Simulation summary

| Formula | Space group | System | Theory | Remark | Result |
|---|---|---|---|---|---|
| rock-salt TiC | Fm-3m | Rh substituting for Ti, 1 in 16 | HSE06 hybrid DFT | - | density of states N(E) averaged over approximately EF ± 0.4 eV 0.158 states/eV per atom |
| Zr2TiSi2 | P4/mbm | - | GAM | doubtful: it includes the strain energy of another functional's geometry | enthalpy of formation -1.04 eV per atom |
| BaIr₄Ge₆ | I-42m | - | HSE06 hybrid DFT | doubtful: it includes the strain energy of another functional's geometry | enthalpy of formation -0.49 eV per atom |
| Ru2Ir3Zn | P4/mmm | (101) surface, 13.1 Å film | vdW-DF3-opt1 | - | vacuum work function 4.89 eV |
| RaFeTeO₆ | P312 | neutral oxygen vacancy (V_O), 27-atom supercell | r2SCAN+rVV10 | doubtful: the cell isn't fully relaxed | net spin magnetisation per cell 12 Bohr magnetons; largest local spin magnetic moment μ_spin 3.232 Bohr magnetons |
| Hf₂Se₃ | C2/c | (010) facet, 22.3 Å thick film | DFT-LDA | - | vacuum work function 4.23 eV |
| Hf3TiN | Pm-3m | - | MS-B86bl | - | average volume per atom 17.4 Å³/atom |
| Ba₂NiCu | R3m | (11-20) facet, 4.3 Å thick film | r2SCAN+rVV10 | - | surface energy γ 0.62 J/m2 |
| Rb₃KZnP₂ | R3m | - | DFT (PBEsol) | - | effective mass of electrons 0.26 m₀ |
| Ca₄CuNi₃Si₈ | C2/m | - | DFT (PBEsol) | - | compression modulus 87 GPa |
| Ba2Pt6GaAs | R-3m | - | DFT (PBEsol) | - | elastic tensor component C33 152.1 GPa; elastic tensor component C44 17.33 GPa; VRH Poisson's ratio 0.386; polycrystalline P-wave velocity 3.551 km/s; transverse sound velocity vt of the polycrystalline aggregate 1.532 km/s; Debye temperature from elastic wave velocities 185.5 K |
| FeIr5In4 | P4/mmm | - | r2SCAN meta-GGA | - | lowest zone-centre optic mode frequency (negative when imaginary) 43.68 1/cm |
| Zr₅Sn₃S | P6₃/mcm | neutral antisite zirconium on the tin sublattice (Zr_Sn), 36-atom cell, μi = μi(pure element) | PET-MAD-S 1.6 (machine-learned potential) | - | formation energy 2.35 eV |
| AgCdAlTe₃ | Cm | (010) facet, 8.9 Å thick film | r2SCAN meta-GGA | - | surface energy γ 0.26 J/m2 |
| Sn₅STe₄ | R-3m | - | r2SCAN meta-GGA | doubtful: it includes the strain energy of another functional's geometry | enthalpy of formation -0.27 eV per atom |
| W₃MoGeSi₇ | Imm2 | - | WC | - | density of states N(E) averaged over approximately EF ± 0.4 eV 0.138 states/eV per atom |